Within optPBE-vdW, a slab cut parallel to the (100) plane of Ta4N5 (t ≈ 14 Å, outermost N atoms replaced with O) is found to have a DOS near E_F (about ±0.2 eV) of 0.341 states/eV per atom.
Within DFT-PBEsol, SrMgAgZn in #160 is found to have a DOS near E_F (about ±0.2 eV) of 0.542 states/eV per atom, an average electron speed at the Fermi level of 6.395 10⁵ m/s, an isotropic shear modulus μ (Hill approximation) of 17.72 GPa, an aggregate Young's modulus Y (VRH) of 45.72 GPa, a C11 of 83.32 GPa and a C12 of 35.99 GPa.
The (010) surface plane of Au2Cu13 in #2 (t_film = 10.8 Å) was studied in DFT-HSE06, where its DOS near E_F (about ±0.2 eV) equals 0.218 states/eV per atom.
The (100) surface plane of CoNi3 in #44 (t_film = 6.1 Å) was studied in DFT-r2SCAN, where its DOS near E_F (about ±0.2 eV) equals 0.980 states/eV per atom, its electron spin polarization in an energy window around E_F equals -77.49 % and its highest spin magnetic moment among all atomic sites equals 2.183 μ_B.
The (101) surface plane of Ti4GeSi in #124 (t_film = 7.7 Å) was studied in DFT (LDA), where its DOS near E_F (about ±0.2 eV) equals 0.987 states/eV per atom.
Within BEEF-vdW, the (0001) surface plane of Ag8Cu in #162 (t_film = 20.8 Å) is found to have a DOS near E_F (about ±0.2 eV) of 0.278 states/eV per atom.
Within LDA+SOC, 1T-palladium diselenide is found to have a DOS near E_F (about ±0.2 eV) of 0.419 states/eV per atom and an average electron speed at the Fermi level of 5.425 10⁵ m/s.
LaPd2Ga in #166 was studied in OFR2, where its DOS near E_F (about ±0.2 eV) equals 0.532 states/eV per atom and its average electron speed at the Fermi level equals 5.270 10⁵ m/s.
V6Mo in #148 was studied in DFT-r2SCAN, where its DOS near E_F (about ±0.2 eV) equals 1.382 states/eV per atom.
A two-dimensional crystal of TaNi2Te3 in #11 (1L) was studied in r2SCAN+D3(BJ), where its DOS near E_F (about ±0.2 eV) equals 0.389 states/eV per atom.
Within DFT-PBEsol, the (100) surface plane of Fe8Ni in #139 (t_film = 8.4 Å) is found to have a DOS near E_F (about ±0.2 eV) of 1.377 states/eV per atom, an electron spin polarization in an energy window around E_F of -47.64 % and a highest spin magnetic moment among all atomic sites of 2.920 μ_B.
Within DFT-r2SCAN, a slab cut parallel to the (0001) plane of Sc4Pd2Ag (thickness t ≈ 15 Å (ordered-cell indices), Lu substitution at the outermost Sc sites) is found to have a DOS near E_F (about ±0.2 eV) of 0.788 states/eV per atom.
Within DFT-r2SCAN, the (10-11) surface plane of RuRh4 in #166 (t_film = 6.9 Å) is found to have a DOS near E_F (about ±0.2 eV) of 1.388 states/eV per atom.
Within vdW-DF3-opt1, the (101) surface plane of Sc3Ru2Co in #123 (t_film = 11.9 Å) is found to have a DOS near E_F (about ±0.2 eV) of 0.954 states/eV per atom.
The (101) surface of WGe2 in I4/mmm (15.3 Å film) was studied in DFT-r2SCAN, where its DOS near E_F (about ±0.2 eV) equals 0.379 states/eV per atom.
Within SG4, the (10-10) surface plane of CaAu2AgZn2 in #164 (t_film = 7.7 Å) (remark: doubtful) is found to have a DOS near E_F (about ±0.2 eV) of 0.315 states/eV per atom.